First-principles data

When Ta$_{2}$Nb$_{2}$In [C2/m, no. 12] is calculated with r²SCAN, the DOS at the Fermi level is 0.89 per eV per atom.